{"compound": "InGaAl2P2SbAs", "space_group": "Cm, #8", "method": "r²SCAN+rVV10", "volume [Å³/atom]": 24.1}
{"compound": "Hg3STe2 (010)", "space_group": "Imm2, #44", "system": "20.1-Å-thick slab", "method": "DFT (LDA)", "remark": "doubtful: it includes the strain energy of another functional's geometry", "surface energy [J/m2]": 0.26}